First-principles data

- As1 O2 S4 Sb3 [P1]: r2SCAN electronic dielectric permittivity εel (r2SCAN meta-GGA) 7.31
- B4 C2 Th1 Y1 [Pmm2]: r2SCAN r2SCAN electron-phonon resistivity at room temperature in the lowest-resistivity direction 18.38 μΩ-cm, ρ_max/ρ_min over crystal directions in r2SCAN 1.53, r2SCAN electron-phonon resistivity at 77 K in the Ziman approximation 1.45 μΩ-cm, phonon-limited (1/ρ)(dρ/dT) at room temperature from r2SCAN 0.483 % per K, Drude relaxation time at room temperature (r2SCAN) 11.8 fs, ħω_p (r²SCAN) 4.44 eV
- H3 Na2 Pd1 [Immm]: r2SCAN calculated energy band gap 0.0 eV
- α-PbSnF4 [P4/nmm]: r2SCAN high-frequency dielectric constant 3.70
- Cs1 F3 [R-3m]: r²SCAN+rVV10 static k value 7
- Sr1 Tl5 [Cmmm]: PBEsol ΔEf -0.2 eV/atom
- Cu2 H4 K1 Rb1 [Imm2]: HSE06 calculated minimum vertical gap between the valence and conduction bands 2.58 eV
- Bi1 Sr2 [I4/mmm]: r²SCAN+rVV10 negative of the ratio of the real to the imaginary part of the permittivity at 555 nm 0.00, optical reflectivity at a wavelength of 555 nm 36 %, luminous transmittance in daylight (10 nm film) 44 %, 555 nm reflectivity contrast between light polarizations 1 points
- Au2 Si2 Y1 [I4/mmm]: PBE magnetization M 0.0 Bohr magnetons per atom
- Au2 Sn1 Zn2 [I4/mmm]: r2SCAN V/N 19 Å³/atom
- In1 S4 Ta2 [R-3m], wavelength: 633, thickness: 10: r²SCAN+rVV10, for the best-conducting or the mean polarisation first plasmon energy Ep (best-conducting or mean polarisation) 20.87 eV
- ordered GeI0.5Cl1.5 [Cm]: r²SCAN+rVV10 V/N 33 Å³/atom
- Rb3BP2 [P42/mnm]: r²SCAN+rVV10 ρ 2.63 g/cm^3, cohesion energy 3.06 eV/atom
- half-Heusler ZrIrAs [F-43m]: r²SCAN+rVV10 magnetization M 0.0 Bohr magnetons per atom
- Hf1 S2 Se1 [Pm]: r²SCAN+D4 V/N 22 Å³/atom
- Ge4 Pb1 Si1 Te6 [P3m1]: r²SCAN+rVV10 V/N 28 Å³/atom
- Bi2SiO5 [Aem2]: HSE06 calculated energy band gap 3.7 eV
- Al2 N4 Sr3 [Pnna]: HSE06 calculated energy band gap 3.0 eV
- Ac1 Bi1 Te1 [I4/mmm]: optB86b-vdW ΔEf -1.2 eV/atom
- Br3 O1 Y1 [Cmc21]: r²SCAN+rVV10 V/N 27 Å³/atom
- Ge1 Pr1 Ru1 [P4/nmm]: PBEsol, harmonic PBEsol highest phonon frequency ω_max 259 cm-1, PBEsol minimum phonon frequency ω_min (negative if imaginary, otherwise set to 0) 0 cm-1, minimum PBEsol ω_opt at Γ (< 0 if imaginary) 99 cm-1, normalized first moment of the Ge partial phonon DOS (PBEsol) 182 cm-1, PBEsol rms displacement of Ge along one axis at 298 K 0.083 angstrom, PBEsol rms displacement of Ge along one axis at 0 K 0.0396 angstrom
- C4 Ca1 Hg1 [P6/mmm]: r2SCAN solar absorptance of a flat surface 50 %, negative of the ratio of the real to the imaginary part of the permittivity at 532 nm 0.27, optical reflectivity at a wavelength of 532 nm 44 %, luminous transmittance in daylight (10 nm film) 36 %
- S5 Ta2 Ti2 [R3m]: r²SCAN+D4, from the optical spectrum plasma frequency ωp of the free electrons 1.87 eV
- Cs2BeH4 [C2/m]: r²SCAN+rVV10 magnetization M 0.0 Bohr magnetons per atom
- ZnB2Se4 [I-4]: r²SCAN+rVV10 conduction-band effective mass 0.30 m_e
- B1 C1 Li1 [P63/mmc]: r2SCAN ΔEf -0.4 eV/atom
- Bi1 Br6 Ir1 [R3]: optB86b-vdW ΔEf -0.5 eV/atom
- As2 Mn1 [I212121]: HSE06 calculated energy band gap 1.1 eV
- Sc2CuZn3 [R-3m]: PBEsol with the coupling to phonons Sommerfeld coefficient 12.98 mJ/(mol K²)
- As1 Te2 Zr2 [R-3m]: r2SCAN solar absorptance of a flat surface 56 %, negative of the ratio of the real to the imaginary part of the permittivity at 633 nm 0.00, optical reflectivity at a wavelength of 633 nm 41 %, luminous transmittance in daylight (10 nm film) 34 %
- Li2 O4 Ti1 V1 [P2/m]: r²SCAN+U V/N 9 Å³/atom
- Ag2 Bi1 S4 Y1 [P3m1]: PBE ΔEf -0.8 eV/atom